DFT results

With the relaxation of a second structure type (r2SCAN), we obtain for rock-salt AgI a change in DFT band gap on going to the zinc-blende structure of 0.63 eV and a relative change in volume on going to the zincblende phase of 23.6 %.